1. hexagonal BaSrPd4Sn2 [No. 187]: DFT (r2SCAN) interband ε2 (3 eV) 5.4, interband ε2 (5 eV) 5.5
2. BaReH9 [P63/mmc]: DFT (r2SCAN) bulk over shear modulus 1.81, longitudinal sound speed 3.49 km/s, transverse sound speed 1.97 km/s, mean sound speed 2.19 km/s, Debye temperature 299 K, minimum lattice thermal conductivity 0.87 W/(m K)
3. tetragonal Sc2TaRu3 [No. 123]: DFT (r2SCAN) states at the Fermi level per eV per atom of its element (Sc 3d) 0.22, states at the Fermi level per eV per atom of its element (Ta 5d) 0.13, states at the Fermi level per eV per atom of its element (Ru 4d) 0.16
4. cubic Sc4As3 [No. 220]: DFT (r2SCAN) magnetic moment 0.37 μB per atom